{"compound": "W2HfMoSe8", "space_group": "P1", "method": "r2SCAN+D3(BJ)", "density ρ [g/cc]": 8.301, "mean nearest-neighbour (NN) spacing [Å]": 2.544, "lattice parameter along the a axis [Å]": 6.673, "length of lattice vector b [Å]": 6.786, "length of lattice vector c [Å]": 6.799, "average distance d_avg from Mo to the 6 nearest atoms [Å]": 2.551}
{"compound": "Si8GeC5Sn2", "space_group": "Cm", "method": "GGA-PBE", "density ρ [g/cc]": 3.941, "mean nearest-neighbour (NN) spacing [Å]": 2.015, "lattice parameter along the a axis [Å]": 24.40, "length of lattice vector b [Å]": 3.460, "length of lattice vector c [Å]": 6.134, "lattice angle β of the conventional cell [°]": 104.5}
{"compound": "BaCa3Zn2N4", "space_group": "Amm2", "method": "GGA-PBE", "density ρ [g/cc]": 4.050, "mean nearest-neighbour (NN) spacing [Å]": 2.082, "lattice parameter along the a axis [Å]": 5.325, "length of lattice vector b [Å]": 5.383, "length of lattice vector c [Å]": 12.71, "average distance d_avg from Ca to the 5 nearest atoms [Å]": 2.633}
{"compound": "In2Al2As3Sb", "space_group": "Pm", "method": "GGA-PBEsol", "density ρ [g/cc]": 4.889, "mean nearest-neighbour (NN) spacing [Å]": 2.536, "lattice parameter along the a axis [Å]": 6.906, "length of lattice vector b [Å]": 4.215, "length of lattice vector c [Å]": 7.353, "lattice angle β of the conventional cell [°]": 90.28}